Formula  Space group  experiment  Theory  Result
AcSn2Br7  P2_1, No. 4  -  r2SCAN+rVV10  ρ 5.35 g/cm3; energy relative to competing phases 28 meV/atom; cohesive energy (E_coh) 3.54 eV/atom
ScIrSi  Pnma, No. 62  -  DFT (PBE)  ρ 9.12 g/cm3; energy relative to competing phases -105 meV/atom; cohesive energy (E_coh) 6.48 eV/atom; density of states at the Fermi level 0.31 per eV per atom
Cu3AsSe4  Pmn2_1, No. 31  Cu3AsSe4 (sphalerite): density = 5.61 g/cm³ (experimental)  DFT (r2SCAN)  ρ 5.65 g/cm3; energy relative to competing phases 8 meV/atom; cohesive energy (E_coh) 3.27 eV/atom; density of states at the Fermi level 0.17 per eV per atom
CaCo2O4  Pmmn  -  r2SCAN+U  ρ 4.93 g/cm3; energy relative to competing phases -36 meV/atom
Y2ScGe2  Pnma, No. 62  -  DFT (r2SCAN)  ρ 5.01 g/cm3; energy relative to competing phases 108 meV/atom; cohesive energy (E_coh) 4.86 eV/atom; density of states at the Fermi level 0.42 per eV per atom
TlCr3S5  C2/m, No. 12  -  DFT (r2SCAN)  ρ 4.99 g/cm3; energy relative to competing phases -13 meV/atom; cohesive energy (E_coh) 4.02 eV/atom
YAg2In  Fm-3m  -  DFT (r2SCAN)  ρ 8.29 g/cm3; energy relative to competing phases -25 meV/atom; cohesive energy (E_coh) 3.47 eV/atom; density of states at the Fermi level 0.34 per eV per atom
chalcopyrite zinc silicon nitride  -  -  DFT (r2SCAN)  ρ 4.93 g/cm3; cohesive energy (E_coh) 4.89 eV/atom
LaIr2Si2  I4/mmm, No. 139  -  DFT (PBE)  ρ 10.82 g/cm3; energy relative to competing phases -79 meV/atom; cohesive energy (E_coh) 6.64 eV/atom; density of states at the Fermi level 0.40 per eV per atom
Ti3FeCo2  P-3m1  -  DFT (r2SCAN)  ρ 6.61 g/cm3; energy relative to competing phases -4 meV/atom; cohesive energy (E_coh) 5.05 eV/atom; density of states at the Fermi level 0.50 per eV per atom
Ti6Al2CO  P4/mbm, No. 127  -  DFT (r2SCAN)  ρ 4.34 g/cm3; cohesive energy (E_coh) 5.57 eV/atom; density of states at the Fermi level 0.67 per eV per atom
lithium tetrathioantimonate (Li3SbS4)  Pmn2_1, No. 31  -  DFT (PBE)  ρ 2.51 g/cm3; energy relative to competing phases -11 meV/atom; cohesive energy (E_coh) 3.33 eV/atom
CrFeAs  Pnma, No. 62  -  DFT (r2SCAN)  ρ 6.93 g/cm3; cohesive energy (E_coh) 3.83 eV/atom; density of states at the Fermi level 0.246 per eV per atom
LiRhGe2O6  C2/c, No. 15  -  DFT (r2SCAN)  ρ 5.37 g/cm3; energy relative to competing phases 72 meV/atom; cohesive energy (E_coh) 4.83 eV/atom
Bi4S3  R3m  Bi4S3 (ikunolite, R-3m): density = 7.97 g/cm³ (natural mineral, about 8% of S replaced by Se, X-ray cell)  r2SCAN+rVV10  ρ 7.12 g/cm3; energy relative to competing phases 192 meV/atom; cohesive energy (E_coh) 2.91 eV/atom
Co3RhN  Pm-3m, No. 221  -  DFT (r2SCAN)  ρ 9.16 g/cm3; energy relative to competing phases 69 meV/atom; cohesive energy (E_coh) 4.82 eV/atom; density of states at the Fermi level 0.95 per eV per atom
Sc2Te3  Fddd  Sc2Te3 (phase not stated): density = 5.29 g/cm³, cohesive energy = 4.38 eV per atom (heats of formation)  DFT (r2SCAN)  ρ 5.17 g/cm3; cohesive energy (E_coh) 4.42 eV/atom
holmium nickel oxide (HoNiO3)  Pnma, No. 62  -  DFT (PBE)  ρ 8.45 g/cm3; energy relative to competing phases -16 meV/atom; density of states at the Fermi level 0.17 per eV per atom
Gd4N2Se3  C2/m  -  DFT (r2SCAN)  ρ 6.98 g/cm3; energy relative to competing phases -30 meV/atom; cohesive energy (E_coh) 5.74 eV/atom
BaPt2Zn3  Cmcm, No. 63  -  DFT (r2SCAN)  ρ 10.00 g/cm3; energy relative to competing phases 7 meV/atom; cohesive energy (E_coh) 3.59 eV/atom; density of states at the Fermi level 0.30 per eV per atom
Cs2Sc2Sn3O10  C2/m, No. 12  -  DFT (r2SCAN)  ρ 5.77 g/cm3; energy relative to competing phases -19 meV/atom; cohesive energy (E_coh) 5.23 eV/atom
Li4CaEuPb2  P4/mmm  -  r2SCAN+rVV10  ρ 6.07 g/cm3; energy relative to competing phases 4 meV/atom; cohesive energy (E_coh) 2.67 eV/atom; density of states at the Fermi level 0.07 per eV per atom
NiTcO3  R-3, No. 148  -  r2SCAN+U  ρ 6.34 g/cm3; energy relative to competing phases 74 meV/atom
Cs2CoMnO4  I-4, No. 82  -  r2SCAN+rVV10  ρ 5.19 g/cm3; energy relative to competing phases 56 meV/atom; cohesive energy (E_coh) 4.40 eV/atom